Simulation summary

(Mg, Si) co-doped layered hexagonal AlN with 16.7% Mg and 16.7% Si on the cation sites, layers held flat, epitaxial constraint: wurtzite-phase (0001), biaxial strain +2%, single quasirandom configuration, Al₃₂Mg₈Si₈N₄₈ by HSE06 on r2SCAN+rVV10 geometries (remark: not checked against measurements) → highest occupied eigenvalue with the wurtzite film's set to zero (anion alignment) 0.68 eV, conduction band offset (this phase's CBM minus the wurtzite film's, aligned on the anions) 0.78 eV
silicon-doped, cation-deficient AlN, hexagonal BN-like polymorph with planarity enforced, 6.25% dopant and 2.08% compensating vacancies on cation sites, epitaxial constraint: wurtzite-phase (0001), biaxial strain -1%, single quasirandom configuration, Al₄₄Si₃N₄₈ by HSE06 on r2SCAN+rVV10 geometries (remark: not checked against measurements) → highest occupied eigenvalue with the wurtzite film's set to zero (anion alignment) 0.07 eV, conduction band offset (this phase's CBM minus the wurtzite film's, aligned on the anions) 0.66 eV